Calculated properties

1. hydroxylated monoclinic ZrO2(-111), with 4.5 bridging OH per nm², surface Zr atom (bonded to 6 O, and to N of the adsorbate; 1.2 Å below the adsorbate-free surface's top heavy atom) beside the adsorbed product of the step O-Zr(NEtMe)3* + H2O → O-Zr(NEtMe)2(OH)* + HNEtMe (earlier: Zr(NEtMe)4 binds at O-H and loses NEtMe as HNEtMe), coverage 0.75 per nm²: HSE06 ΔSCF on r2SCAN+rVV10 geometries (remark: its lab check passed, but had no case like this; its calibration, in a metal, may not carry over; the product may have lower forms; less sure for a transition metal in a compound) Zr 3d5/2 BE (vs. E_vac of the adsorbate-free surface, one-point calibration to experiment) 186.33 eV
2. gaseous tetraethoxozirconium (Zr(OEt)4), Zr atom (bonded to 4 O), isolated, in vacuum: r2SCAN ΔSCF on r2SCAN+rVV10 geometries (remark: its lab check passed, but lacked some of these elements; its calibration, in a metal, may not carry over; less sure for a transition metal in a compound) Zr 3d5/2 binding energy (referenced to the vacuum level, calibrated to one measured line) 186.72 eV
3. OH-terminated amorphous HfO2 (6.7 OH nm⁻²), Zr atom (in C8H25N4Zr; bonded to 4 N, and to 2 O of the surface) of reacted Zr(NMe2)4 (turned into C8H25N4Zr (with H from the slab, on Hf and O)), 0.84 nm⁻² coverage: HSE06 ΔSCF on r2SCAN+rVV10 geometries (remark: its lab check passed, but had no case like this; one small patch, and a learned potential made the glass; its calibration, in a metal, may not carry over; other products may be lower; less sure for a transition metal in a compound) Zr 3d5/2 BE (vs. E_vac of the adsorbate-free surface, one-point calibration to experiment) 185.91 eV
4. hydroxylated (0001) surface of wurtzite ZnO with 5.6 bridging OH groups per nm², Zr atom (in Cl3Zr; bonded to 3 Cl, and to 2 O of the surface) of the adsorbed product of the step O-H* + ZrCl4 → O-ZrCl3* + HCl, 0.92 nm⁻² coverage: PBEsol ΔSCF on r2SCAN+rVV10 geometries (remark: its lab check passed, but had no case like this; the slab has an unscreened polarization field; the slab's own field lowers the top's lines by roughly 0.2 eV against the substrate's; its calibration, in a metal, may not carry over; the product may have lower forms; less sure, as electrons probably drifted into a level that the hole pulls down; less sure for a transition metal in a compound) Zr 3d5/2 BE (vs. E_vac of the adsorbate-free surface, one-point calibration to experiment) 184.39 eV
5. OH-terminated amorphous SiO2 (4.1 OH nm⁻²), Zr atom (bonded to 4 Cl, and to 2 O of the surface) of intact adsorbed ZrCl4, 0.69 nm⁻² coverage: HSE06 ΔSCF on r2SCAN+rVV10 geometries (remark: its lab check passed, but had no case like this; one small patch, and a learned potential made the glass; the surface is metastable, as it has a lower form; its calibration, in a metal, may not carry over; less sure for a transition metal in a compound) Zr 3d5/2 BE (vs. E_vac of the adsorbate-free surface, one-point calibration to experiment) 188.20 eV
6. gaseous tetramethoxozirconium (Zr(OMe)4), Zr atom (bonded to 4 O), isolated, in vacuum: PBEsol ΔSCF on r2SCAN+rVV10 geometries (remark: its lab check passed, but lacked some of these elements; its calibration, in a metal, may not carry over; less sure for a transition metal in a compound) Zr 3d5/2 binding energy (referenced to the vacuum level, calibrated to one measured line) 186.58 eV
7. β-Si3N4(0001) slab terminated by 6.0 NH2 and 6.0 NH per square nanometer of surface, Zr atom (in C7H13N2Zr; bonded to 2 N and 5 C, and to N of the surface) of the adsorbed product of the step N-Zr(C5H5)(NMe2)2* + NH3 → N-Zr(C5H5)(NH2)(NMe2)* + HNMe2 (earlier: ZrCp(NMe2)3 binds at N-H and loses NMe2 as HNMe2), 0.67 nm⁻² coverage: r2SCAN ΔSCF on r2SCAN+rVV10 geometries (remark: its lab check passed, but had no case like this; its calibration, in a metal, may not carry over; the product may have lower forms; less sure for a transition metal in a compound) Zr 3d5/2 BE (vs. E_vac of the adsorbate-free surface, one-point calibration to experiment) 184.60 eV
8. hydroxylated α-Al2O3(0001), with 15.3 bridging OH per nm², Zr atom (bonded to 4 Br, and to 3 O of the surface) of intact adsorbed ZrBr4, coverage 0.73 per nm²: r2SCAN ΔSCF on r2SCAN+rVV10 geometries (remark: its lab check passed, but had no case like this; its calibration, in a metal, may not carry over; less sure for a transition metal in a compound) Zr 3d5/2 BE (vs. E_vac of the adsorbate-free surface, one-point calibration to experiment) 186.34 eV